formula	symmetry	functional	remark	result
silver bismuth disulfide (AgBiS2)	R-3m, rhombohedral	r2SCAN+rVV10	has imaginary modes	phonon ω_min (imaginary modes negative) -23 1/cm; phonon cut-off frequency ν_max 375 1/cm; ωLO,max at Γ 372 1/cm
LiTiSi2O6 clinopyroxene	C2/c, monoclinic	r2SCAN+U	has imaginary modes	phonon ω_min (imaginary modes negative) -79 1/cm; phonon cut-off frequency ν_max 1168 1/cm; ωLO,max at Γ 1168 1/cm
AgRuF5	C2/c, monoclinic	r2SCAN	has imaginary modes	phonon ω_min (imaginary modes negative) -43 1/cm; phonon cut-off frequency ν_max 682 1/cm; ωLO,max at Γ 682 1/cm
Ge5As2Te8	P-3m1, trigonal	r2SCAN+rVV10	has imaginary modes	phonon ω_min (imaginary modes negative) -90 1/cm